Simulation summary

Hf2SSeTe2 in P3m1, P substituting for S, 1 in 4; PBE+D3(BJ); lattice parameter a: 3.763 Å; c-axis lattice parameter: 12.60 Å; average bond length at the dopant site (3 nearest neighbors): 2.517 Å; relative change in mean atomic volume: -0.402 %